Computed values

one titanium atom on free-standing monolayer 1H-MoSe₂ with a vacancy of one molybdenum and three of its selenium neighbours (cut from the upper face) by RPBE on r2SCAN+rVV10 geometries (remark: not checked against measurements; assumes that the spin changes freely; leaving the opening costs more) => through-sheet diffusion barrier from above, starting at the landing site 1.15 eV, permeation barrier through the sheet from the lower side, relative to the adsorption site where the atom lands 1.14 eV
one Nb atom on free-standing monolayer GaS with one S vacancy in the upper face by HSE06+rVV10 on r2SCAN+rVV10 geometries (remark: not checked against measurements; the atom pulls one of the sheet's from its place; a trap on the path costs more to leave; from below, a trap on the path costs more to leave; leaving the opening costs more) => through-sheet diffusion barrier from above, starting at the landing site 1.93 eV, permeation barrier through the sheet from the lower side, relative to the adsorption site where the atom lands 1.52 eV
free-standing monolayer 1H-MoS₂ with one Nb_Mo substitutional defect and one adsorbed Al atom by HSE06+rVV10 on r2SCAN+rVV10 geometries (remark: not checked against measurements) => Eb for penetration through the sheet, from the landing site 4.72 eV
lone Cu atom on a free-standing graphene membrane with a divacancy, 4 of its perimeter carbon atoms being replaced by O by r2SCAN+rVV10 (remark: not checked against measurements) => Eb for penetration through the sheet, from the landing site 0.55 eV
single Nb atom on defective monolayer h-BN (divacancy, free-standing) by r2SCAN+rVV10 (remark: not checked against measurements; leaving the opening costs more) => Eb for penetration through the sheet, from the landing site 1.07 eV
one W atom on free-standing pristine monolayer 1H-MoS2, at 6% biaxial tension by HSE06+rVV10 on r2SCAN+rVV10 geometries (remark: not checked against measurements; assumes that the spin changes freely) => Eb for penetration through the sheet, from the landing site 2.52 eV
one Pd atom on free-standing monolayer h-BN with a six-atom hole (one ring) whose 6 rim atoms each carry one H by RPBE on r2SCAN+rVV10 geometries (remark: not checked against measurements; leaving the opening costs more) => Eb for penetration through the sheet, from the landing site 0.03 eV
one Ir atom on substrate-free monolayer 1H-MoS₂ with an isolated O_S point defect in the top S sublayer by r2SCAN+rVV10 (remark: not checked against measurements) => through-sheet diffusion barrier from above, starting at the landing site 2.28 eV, permeation barrier through the sheet from the lower side, relative to the adsorption site where the atom lands 2.87 eV